Calculated properties

Task: estimate the r²SCAN-L result for Ru₄Co₃NiAl₈ [I4/mmm] (remark: doubtful: it includes the strain energy of another functional's geometry).
Answer: formation energy referenced to the P4/mmm phases of RuCoAl₂ and RuNiAl₂ -5.116 meV per atom